Compound & Symmetry & System & Functional & Remark & Result \\
\hline
TiSi & Pnma, orthorhombic & (010) surface plane, axes: 6.5 × 3.6 × 5.0 Å & optB88-vdW//rev-vdW-DF2 & not checked against measurements & vacuum work function 4.2 eV \\
Mo (bcc) sigma-5 (310)[001] symmetric tilt boundary containing P & - & areal solute density 1/0.78 nm⁻² & GGA-PBEsol & only its sign in r2SCAN was checked against measurements & ΔW$_{sep}$ per solute atom (Rice-Wang), solute at the most stable site of either fracture surface, negative for embrittlement -1.46 eV \\
gas-phase reaction ZnH2 + H2O → ZnH(OH) + H2 & - & - & r2SCAN-D4//PBE0-D3(BJ) & not checked against measurements; the barrier from the reactants' complex may be much higher & one-step enthalpic barrier at 298 K, measured from the isolated reactants 50.5 kJ mol⁻¹ \\
gaseous SiCl3(NEt2) & - & - & PBE0-D3(BJ) & - & dipole moment μ 2.83 D; HOMO level -7.08 eV; calculated HOMO-LUMO energy gap 6.76 eV; ZPE correction to the electronic energy 382.6 kJ mol⁻¹; standard absolute molar entropy, 298 K 466 J/(mol K); harmonic vibrational frequency of the most intense IR band 581 cm^-1 \\
CCHCHC(CH)CHC* → CCHCHC(C)CHC* + H* on Ru(0001) & - & - & rev-vdW-DF2 & this method missed its lab check & E$_{TS}$ − E$_{IS}$, with the adsorbed reactant as initial state 0.34 eV \\
addition WOCl$_4$(g) + H$_2$(g) → WH(OH)Cl$_4$(g) & - & - & CCSD(T)//ωB97X-D3(BJ) & not checked against measurements; its basis overbinds saddles with such heavy atoms, so the barrier is probably too low & enthalpy of activation at 298 K (singlet pathway, from separated reactants) 201.9 kJ mol⁻¹ \\
gas-phase reaction Ti(NiPr2)(OMe)3 → TiH(OMe)3 + iPrN=CMe2 & - & - & ωB97M-V//PBE0-D3(BJ) & not checked against measurements & reaction enthalpy change, ΔH$_{rxn}$ (298 K) 156.4 kJ mol⁻¹; Gibbs energy change on reaction at 298 K and 1 bar 100 kJ mol⁻¹; Gibbs energy change on reaction at 500 K and 1 bar 59 kJ mol⁻¹; Gibbs energy change on reaction at 700 K and 1 bar 19 kJ mol⁻¹ \\
dissociative (e,2e) reaction of gas-phase BH$_2$I leading to neutral BH$_2$ and the I⁺ ion & - & - & PBE0-D3(BJ)//ωB97X-D3(BJ) & not checked against measurements & thermodynamic threshold energy at 0 K 14.08 eV \\